{"formula": "B3AlNAs3", "sg": "P3m1", "xc": "HSE06", "energy of formation [eV per atom]": 0.29}
{"formula": "Ba4Zn2PNAs2", "sg": "Pm", "case": "-1.5% biaxial strain in the (001) plane", "xc": "evGW0@PBEsol", "calculated smallest direct gap [eV]": 1.064}